r2SCAN+U+rVV10 predicts that rhombohedral Ge<sub>3</sub>I<sub>8</sub>Mn (R-3m) has a nearest-neighbour bond length d(Mn–I) of 2.93 Å and a nearest-neighbour bond length d(Ge–I) of 2.99 Å.
DFT (r2SCAN) gives triclinic Ag<sub>5</sub>Au<sub>4</sub>Mg (P-1) a nearest-neighbour bond length d(Mg–Au) of 2.86 Å, a nearest-neighbour bond length d(Ag–Au) of 2.87 Å, a NN Au–Au separation of 2.87 Å and a NN Ag–Ag separation of 2.88 Å.
r2SCAN+rVV10 predicts that monoclinic Bi<sub>5</sub>TeY<sub>6</sub> (C2/m) has a nearest-neighbour bond length d(Y–Bi) of 3.11 Å and a nearest-neighbour bond length d(Y–Te) of 3.16 Å.
r2SCAN+rVV10 predicts that rhombohedral Cl<sub>2</sub>CsCu (R-3m) has a nearest-neighbour bond length d(Cu–Cl) of 2.08 Å and a nearest-neighbour bond length d(Cs–Cl) of 3.45 Å.
DFT (r2SCAN) predicts that tetragonal Pt<sub>9</sub>Y<sub>2</sub>Zr (P4/mmm) has a NN Pt–Pt separation of 2.82 Å, a nearest-neighbour bond length d(Zr–Pt) of 2.82 Å and a nearest-neighbour bond length d(Y–Pt) of 2.88 Å.
DFT (r2SCAN) gives orthorhombic AuVZn (Cmcm) a nearest-neighbour bond length d(Au–Zn) of 2.68 Å and a NN V–V separation of 2.69 Å.
r2SCAN+U gives NaPu4Cl10 (sodium plutonium chloride) (I4/m) a nearest-neighbour bond length d(Pu–Cl) of 2.95 Å and a nearest-neighbour bond length d(Na–Cl) of 3.00 Å.
DFT (r2SCAN) gives orthorhombic HfLa<sub>2</sub>NiS<sub>5</sub> (Cmc2<sub>1</sub>) a nearest-neighbour bond length d(Ni–S) of 2.21 Å, a nearest-neighbour bond length d(Hf–S) of 2.43 Å and a nearest-neighbour bond length d(La–S) of 2.84 Å.